Simulation summary

Zr2Sn2PtS10 (space group P-3m1) | rVV10 | calculated width of the largest electronic gap close to E_F: 0.567 eV | calculated electronic gap between occupied and empty levels: 0.567 eV
PtPdS4 (space group P2_1/c), neutral sulfur vacancy (next to 2 Pd and 1 S), 24-atom simulation cell | revPBE0 (remark: doubtful) | calculated width of the largest electronic gap close to E_F: 1.331 eV
RbKAuP (space group Amm2), sulfur substituting for phosphorus (6-fold site), substitution level 1/8 | HSE | calculated width of the largest electronic gap close to E_F: 1.343 eV | calculated electronic gap between occupied and empty levels: 0.000 eV
Ba2CdH6 (space group I4/mmm) | mBEEF | calculated width of the largest electronic gap close to E_F: 1.772 eV | calculated electronic gap between occupied and empty levels: 1.772 eV